Computed values

DFT (r2SCAN) run on TiRuPtAl (I-4m2) finished: states at Fermi level with spin-orbit coupling = 0.25 per eV per atom, cohesive energy with spin-orbit coupling = 5.84 eV/atom
r2SCAN+rVV10 run on MnBeKTe3 (No. 63) finished: states at Fermi level with spin-orbit coupling = 0.44 per eV per atom
DFT (r2SCAN) run on TiTa2W3 (P4/mmm) finished: states at Fermi level with spin-orbit coupling = 1.06 per eV per atom, cohesive energy with spin-orbit coupling = 7.09 eV/atom
DFT (r2SCAN) run on Zn3Rh4Ta (No. 123) finished: states at Fermi level with spin-orbit coupling = 0.20 per eV per atom, cohesive energy with spin-orbit coupling = 4.76 eV/atom
DFT (r2SCAN) run on SnGa3In4 (No. 7) finished: states at Fermi level with spin-orbit coupling = 0.42 per eV per atom
DFT (r2SCAN) run on Hf2TiC2 (C2/m) finished: states at Fermi level with spin-orbit coupling = 0.34 per eV per atom, cohesive energy with spin-orbit coupling = 7.25 eV/atom
DFT (r2SCAN) run on ZnIrRhMg (No. 216) finished: states at Fermi level with spin-orbit coupling = 0.63 per eV per atom, cohesive energy with spin-orbit coupling = 4.04 eV/atom
DFT (r2SCAN) run on Sn3AuP2 (No. 139) finished: states at Fermi level with spin-orbit coupling = 0.40 per eV per atom
DFT (r2SCAN) run on Pd15HfY4 (No. 123) finished: states at Fermi level with spin-orbit coupling = 0.28 per eV per atom
r2SCAN+rVV10 run on SnUSe4 (No. 12) finished: states at Fermi level with spin-orbit coupling = 0.32 per eV per atom
DFT (r2SCAN) run on Sn7Co2Y3 (No. 65) finished: states at Fermi level with spin-orbit coupling = 0.54 per eV per atom
DFT (r2SCAN) run on SnCuSb (No. 216) finished: states at Fermi level with spin-orbit coupling = 0.18 per eV per atom
DFT (r2SCAN) run on InPd6Sb2 (No. 189) finished: states at Fermi level with spin-orbit coupling = 0.19 per eV per atom
DFT (r2SCAN) run on Zr2WIn (P4/mmm) finished: states at Fermi level with spin-orbit coupling = 0.55 per eV per atom
DFT (r2SCAN) run on Sn4NiCoLa2 (No. 38) finished: states at Fermi level with spin-orbit coupling = 0.32 per eV per atom
r2SCAN+rVV10 run on SnLa3Te2 (No. 15) finished: states at Fermi level with spin-orbit coupling = 0.37 per eV per atom
r2SCAN+rVV10 run on ScCu3Te4 (No. 215) finished: states at Fermi level with spin-orbit coupling = 0.74 per eV per atom
DFT (r2SCAN) run on BiZr3N (No. 63) finished: states at Fermi level with spin-orbit coupling = 0.55 per eV per atom
DFT (r2SCAN) run on ordered YRh2Sn0.5Ge1.5 (No. 115) finished: states at Fermi level with spin-orbit coupling = 0.50 per eV per atom
DFT (r2SCAN) run on ZnPt5Mg2B2 (No. 127) finished: states at Fermi level with spin-orbit coupling = 0.32 per eV per atom, cohesive energy with spin-orbit coupling = 4.87 eV/atom
DFT (r2SCAN) run on Fe4Hf3Ge2Si2 (No. 71) finished: states at Fermi level with spin-orbit coupling = 0.50 per eV per atom
DFT (r2SCAN) run on Au5Mn2 (No. 12) finished: states at Fermi level with spin-orbit coupling = 0.25 per eV per atom
r2SCAN+rVV10 run on SnBaP (No. 129) finished: states at Fermi level with spin-orbit coupling = 0.34 per eV per atom
DFT (r2SCAN) run on RhMnTiHf (No. 216) finished: states at Fermi level with spin-orbit coupling = 0.22 per eV per atom, cohesive energy with spin-orbit coupling = 5.27 eV/atom
DFT (r2SCAN) run on ZrMgSb (No. 129) finished: states at Fermi level with spin-orbit coupling = 0.24 per eV per atom
DFT (r2SCAN) run on PtPdNi2 (No. 65) finished: states at Fermi level with spin-orbit coupling = 0.94 per eV per atom
r2SCAN+rVV10 run on K5Sb2As2 (No. 12) finished: states at Fermi level with spin-orbit coupling = 0.18 per eV per atom
DFT (r2SCAN) run on CrTa12 (No. 166) finished: states at Fermi level with spin-orbit coupling = 0.63 per eV per atom, cohesive energy with spin-orbit coupling = 7.12 eV/atom
DFT (r2SCAN) run on PtNbTi2 (No. 40) finished: states at Fermi level with spin-orbit coupling = 0.74 per eV per atom, cohesive energy with spin-orbit coupling = 5.86 eV/atom
r2SCAN+rVV10 run on SnZrK2Se4 (No. 10) finished: states at Fermi level with spin-orbit coupling = 0.04 per eV per atom
DFT (r2SCAN) run on Sn2RuSc6 (No. 189) finished: states at Fermi level with spin-orbit coupling = 0.46 per eV per atom
r2SCAN+rVV10 run on SrSn2Sb2 (R-3m) finished: states at Fermi level with spin-orbit coupling = 0.02 per eV per atom